Computed values

When Ag4CdAl3 in P3m1 is calculated with r²SCAN, the net magnetization is 0.00 μ_B/atom.